First-principles data

Q: What does PBEsol on HSE06 geometries give for Si on C's site next to Ti on Si's site in 4H-SiC (P63mc) (4H polytype, charge -1, spin 1/2, on the quasi-cubic site of C and the quasi-cubic site of Si, about Cs symmetry, nucleus: Si with 4 C at 1.83 to 1.90 Å, 3.23 Å from the atom with the most spin, mean of 2 alike) (remark: the isotropic part lacks core polarization)?
A: The isotropic ²⁹Si hyperfine coupling a is -28.2 MHz and the axial ²⁹Si hyperfine coupling b (A∥ = a + 2b) is -0.84 MHz.

Task: estimate the PBEsol on HSE06 geometries result for a substitutional indium dopant next to chromium in an interstitial position in diamond cubic silicon (Fd3̄m) (charge +1, spin 2, about Cs symmetry, nucleus: Si with 3 Si at 2.34 to 2.37 Å, 1 In at 2.58 Å and 1 Cr at 2.85 Å, 2.85 Å from the atom with the most spin) (remark: the isotropic part lacks core polarization).
Answer: isotropic ²⁹Si hyperfine coupling a -2.66 MHz and axial ²⁹Si hyperfine coupling b (A∥ = a + 2b) -2.26 MHz